First-principles data

CrAlMgO4 spinel (space group Imma), (001) surface by r²SCAN+U (remark: may be polar) => E_surf 2.10 J/m^2
Ca2Zr3O8 (space group C2/m) by Boltzmann equation in r²SCAN => coherence fraction κ_C/(κ_P + κ_C) at room temperature from r2SCAN BTE calculations 5.98 %, ratio of maximum to minimum directional lattice thermal conductivity at room temperature from the Boltzmann transport equation with the r2SCAN functional 1.58, minimum over directions of the lattice thermal conductivity κ_l at room temperature from r2SCAN Boltzmann transport 4.65 W m⁻¹ K⁻¹, average frequency-normalised phonon broadening at room temperature at the r2SCAN level 2.1 %, direction-averaged lattice contribution to the thermal conductivity at room temperature from Boltzmann transport theory at the r2SCAN level 6.25 W m⁻¹ K⁻¹
orthorhombic Pb2Sb2S5 (space group Pnma) by HSE06+D3 => average volume per atom 23.7 Å³ per atom
tetragonal Ga7AgBa2 (space group P-4m2), (113) surface by DFT-r2SCAN => E_surf 0.81 J/m^2